DFT results

* LiTlInNbTe4 in I222: r2SCAN volume 33.0 Å³/atom